Calculated properties

Formula & System & Functional & Remark & log10 of the uptake selectivity for Cu(111) over SiO$_{2}$ (ratio of rates) at 150 °C & log10 of the uptake selectivity for Cu(111) over SiO$_{2}$ (ratio of rates) at 250 °C & log10 of the uptake selectivity for Cu(111) over SiO$_{2}$ (ratio of rates) at 350 °C \\
\hline
clean Cu(111) surface versus an a-SiO$_{2}$ surface with 4.1 OH groups per nm² & initial uptake of HfCl4 after the inhibitor pyrrole (100 Pa; a full layer wherever it stays), P$_{prec}$ = 10 Pa & transition-state theory on r²SCAN+rVV10 (no better than guessing on published processes) & this method missed its lab check on sticking probabilities; first steps on ideal surfaces, not a film's selectivity; one patch of a glass that a learned potential made; the slab has a lower form; this approach missed its lab check on selectivity; uptake on Cu(111) is rough; uptake on SiO2 is rough & 0.0 & 0.0 & 0.0 \\